Crystal & Symmetry & System & Method & Remark & Calculated largest Eg near the Fermi energy [eV] \\
\hline
Bi₂Se₃O₁₀ & C2/c, No. 15 & arsenic-on-oxygen substitution (site 4 of 5), 1/20 substitution & GGA-PBEsol & doubtful & 0.813 \\